PBEsol gives PbZn4S5 (space group I4/mmm) an atomic volume of 18.1 Å³/atom.